Simulation summary

Crystal & Symmetry & System & Functional & Remark & Substitutional energy [eV] \\
\hline
TaLaBa₂O₆ & R3̄ & Ir substituting for Ta, substituted fraction x = 1/4 & DFT-PBEsol & - & 8.01 \\
AlIn₄AsSb₄ & P1 & Mg substituting for In (site 2 of 4), substituted fraction x = 1/12 & DFT-PBEsol & doubtful & 0.03 \\
Si₅CGe₄ & P1 & Sb substituting for Ge (site 4 of 4), substituted fraction x = 1/12 & PET-OMAD-S (machine-learned potential) & - & 1.01 \\
In4Se3S & P63mc & Cl substituting for S, 1 in 6 & DFT (LDA) & doubtful: it includes the strain energy of another functional's geometry & 0.54 \\
In₄Au₃La & P4/mmm & Cd substituting for Au (5-fold site), substituted fraction x = 1/12 & PET-OMat-S (machine-learned potential) & - & 0.77 \\
Heusler SnPd₂Sc & - & Ti substituting for Sc, substituted fraction x = 1/8 & TM & doubtful: it includes the strain energy of another functional's geometry & 0.91 \\
Al₃Ga₃In₂P₈ & Pm & Ge substituting for In (site 1 of 2), substituted fraction x = 1/4 & DFT-r2SCAN & - & 1.45 \\
CoPdGe2Si2 & R3m & In substituting for Si (4-fold site), 1 in 8 & SG4 & doubtful: it includes the strain energy of another functional's geometry & 0.59 \\
PdTa₂S₆ & C2/m & Ir substituting for Ta, substituted fraction x = 1/6 & vdW-DF2 & - & 3.65 \\
As₈Se₃ & R3̄m & Br substituting for Se (6-fold site), substituted fraction x = 1/12 & rev-vdW-DF2 & - & 0.12 \\
MoNb₂Zr₃N₆ & P3m1 & Ta substituting for Nb (site 2 of 2), substituted fraction x = 1/8 & r2SCAN+SOC & doubtful: it includes the strain energy of another functional's geometry & 0.09 \\
TlPd₂Se₃ & P3̄m1 & Ge substituting for Tl, substituted fraction x = 1/6 & DFT-HSE06 & doubtful: it includes the strain energy of another functional's geometry & 1.73 \\